Calculated properties

Crystal; Symmetry; Method; Highest Γ-point phonon frequency of the simulation cell [cm^-1]
ScSb3Ga4O12; #3; DFT (r2SCAN); 787.9